Calculated properties

## MgGe2O5 (No. 63)
DFT (LDA) results
remark: doubtful: it includes the strain energy of another functional's geometry
ΔE_f: -2.19 eV atom⁻¹

## Sr3CaO12 (strontium calcium oxide) (No. 5), under +3.6% shear between [010] and [001]
DFT-PBEsol results
electron effective mass: 1.38 mₑ

## intermetallic NiPd (No. 51), P = 9 GPa
EAM (force field) results
average volume per atom: 12.5 A^3/atom

## PtMo2Se2Te4 (No. 187), +2% (0001) biaxial strain
rev-vdW-DF2 results
average volume per atom: 25.7 A^3/atom

## La6UO12 (lanthanum uranium oxide) (No. 148)
DFT-r2SCAN results
hole effective mass (harmonic mean over directions): 3.884 mₑ

## keatite (SiO2) (P43212), -3% uniaxial strain along [110]
DFT-PBEsol results
remark: doubtful
hole effective mass (harmonic mean over directions): 2.803 mₑ

## Pt4Ni3Sn (I4/mmm), no spin
DFT-HSE06 results
computed VBM–CBM gap: 0.00 eV

## Gd3AlO (gadolinium aluminum oxide) (No. 115)
vdW-DF-cx+U results
total magnetic moment per atom: 0.00 μB/atom